formula & space group & case & functional & result \\
\hline
Mg3CdHg2Zn2Te8 & C2 & - & PBE & avg. distance from Cd to its 4 NNs 2.866 Å; avg. distance from Mg to its 4 NNs 2.816 Å \\
Hf2ZrCN2 & I4/mmm & - & r2SCAN+SOC & electronic DOS in a window of about ±0.4 eV centered on the Fermi energy 0.219 states/eV per atom \\
GaB$_{2}$Al$_{3}$N$_{6}$ & P31m, No. 157 & B-site Hg (Hg$_{\mathrm{B}}$), x_Hg = 25% & revPBE+D3(BJ) & M$_{tot}$ per cell 1 Bohr magnetons; maximum spin magnetic moment on a single atom 0.262 Bohr magnetons \\
lonsdaleite elemental silicon(10$\bar{1}$1) slab & - & H-terminated 10.3 Å slab & PBEsol & slab thickness between the outermost non-H nuclei 9.372 Å; shortest distance between non-H atoms 2.315 Å \\